DFT results

Task: estimate the GFN1-xTB (tight binding) result for a sheet of PtZrTiS6 (+0.75% biaxial strain in its plane) (remark: doubtful).
Answer: mean electron effective mass 3.57 m_e

Q: What does r²SCAN+rVV10 give for WMo3O12 (Pm)?
A: The mean electron effective mass is 0.95 m_e.